At the transition-state theory on r2SCAN+rVV10 (no better than guessing on published processes) level, the initial uptake of isopropoxodimethylaluminium after the inhibitor (dimethylamino)trimethylsilane (100 Pa; a full layer wherever it stays) on clean (110) surface of tungsten in comparison with amorphous SiO2 bearing 4.1 OH per square nanometer (at 10 Pa precursor) (remark: this method missed its lab check on sticking probabilities; first steps on ideal surfaces, not a film's selectivity; one patch of a glass that a learned potential made; the limits are for a further step that takes 1 s or no time; the reference surface relaxed to a lower form; the slab has a lower form; this approach missed its lab check on selectivity; uptake on SiO2 is rough; uptake on W(110) is rough) shows a lower limit of log10 of the uptake-rate ratio W(110)/SiO2 at 150 °C of 2.7, a lower limit of log10 of the uptake-rate ratio W(110)/SiO2 at 250 °C of 2.7, an upper limit of the log10 uptake-rate ratio W(110)/SiO2 at 150 °C of 8.4 and an upper limit of the log10 uptake-rate ratio W(110)/SiO2 at 250 °C of 7.2.